According to rev-vdW-DF2, the elementary step CH3OH* → CH3O* + H* on the Ir(111) surface precovered by 2.5 Me-amd nm⁻² (1.61 nm² cell, Me-amd: N,N'-dimethylacetamidinate) has a O-H distance in the transition state (breaking bond) of 1.39 Å, a magnitude of the transition state's imaginary frequency (rigid slab) of 985 cm-1, a net Bader charge on the adsorbate in the transition state of -0.25 e and a zero-point correction to the forward barrier of -0.18 eV.